{"formula": "CH4", "sg": "I-43m", "case": "at 1.5 GPa", "xc": "PET-MAD-S 1.6+D3(BJ) (machine-learned potential)", "remark": "without LO-TO splitting", "top zone-centre optical mode [cm-1]": 3156}
{"formula": "C10H12O8", "sg": "P-1", "case": "under 1.5 GPa pressure", "xc": "rVV10", "remark": "without LO-TO splitting", "top zone-centre optical mode [cm-1]": 3142}
{"formula": "Cr3Sn", "sg": "Pm-3n", "xc": "SevenNet-0 (machine-learned potential)", "remark": "without LO-TO splitting", "top zone-centre optical mode [cm-1]": 289}
{"formula": "In2GaAlSb4", "sg": "Amm2", "xc": "MACE-MPA-0 (machine-learned potential)", "remark": "without LO-TO splitting", "top zone-centre optical mode [cm-1]": 280}
{"formula": "GeSi5", "sg": "P-3m1", "xc": "Tersoff (force field)", "remark": "without LO-TO splitting", "top zone-centre optical mode [cm-1]": 528}
{"formula": "mercury(I) fluoride (HgF)", "sg": "I4/mmm", "case": "under 0.5 GPa pressure", "xc": "rev-vdW-DF2", "remark": "without LO-TO splitting", "top zone-centre optical mode [cm-1]": 331}
{"formula": "CsRbH2", "sg": "P4/mmm", "xc": "AM05", "remark": "without LO-TO splitting", "top zone-centre optical mode [cm-1]": 693}
{"formula": "ZrSnS2Te2", "sg": "P-3m1", "xc": "BEEF-vdW", "remark": "without LO-TO splitting", "top zone-centre optical mode [cm-1]": 283}